{"formula": "CuAl3O5", "sg": "P63/mmc", "xc": "r²SCAN", "density [g/cm³]": 4.34, "formation energy with respect to competing phases [meV per atom]": 274, "E_coh [eV/atom]": 5.79}